Simulation summary

- La6Sn2NO in Fm-3m: SOGGA DOS within ~0.4 eV of EF 0.776 states/eV per atom